tetragonal SrGaAlSe4 [P4/nbm, no. 125] by r2SCAN+D3(BJ) => hole mass (harmonic mean over directions) 0.726 m_e
rhombohedral Rb3ScAl2Sb3H3 [R3, no. 146] by r²SCAN (remark: doubtful) => hole mass (harmonic mean over directions) 1.112 m_e
monoclinic K3Rh3TeSe5 [Cm, no. 8] by r²SCAN (remark: doubtful) => hole mass (harmonic mean over directions) 1.321 m_e
trigonal KInO2 [P-3m1, no. 164] by mBJ (remark: doubtful) => hole mass (harmonic mean over directions) 1.868 m_e
monoclinic In2PbGeI4Br2 [Cm, no. 8] by r2SCAN+rVV10 => hole mass (harmonic mean over directions) 0.633 m_e, energy of mixing from InGeI2Br and InPbI2Br in the Cm structure 7.397 meV/atom
tetragonal BeAu2SiS4 [I-4, no. 82] by PBEsol => hole mass (harmonic mean over directions) 0.607 m_e, highest zone-centre vibration of the computed cell 517.3 cm⁻¹
monoclinic Mg2AgInS4 [Cm, no. 8] by PBEsol (remark: doubtful) => hole mass (harmonic mean over directions) 0.816 m_e
CdHgZn2Se4 [P3m1] by HLE17 => hole mass (harmonic mean over directions) 0.334 m_e
rhombohedral Ga3Al2P3As2 [R3m, no. 160] by r2SCAN+rVV10 => hole mass (harmonic mean over directions) 0.246 m_e
NaLiZnSiSe4 [Pc] by HSE06 (remark: doubtful) => hole mass (harmonic mean over directions) 1.359 m_e
monoclinic RbNaTeBr4Cl2 [C2, no. 5] by HSE12 (remark: doubtful) => hole mass (harmonic mean over directions) 4.157 m_e
GaB2P3 [Imm2] by rVV10 => hole mass (harmonic mean over directions) 0.288 m_e